Computed values

According to r2SCAN, NbPd7Sb2 (I4/mmm) has a computed band gap E_g of 0.00 eV.
At the HSE06 level, MnSnGeO6 (P4_2nm, No. 102) shows a computed band gap E_g of 2.35 eV.